Simulation summary

| Crystal | Symmetry | Theory | Debye temperature from elastic wave velocities [K] |
|---|---|---|---|
| Au7Cu | Fmmm | PBEsol | 152.2 |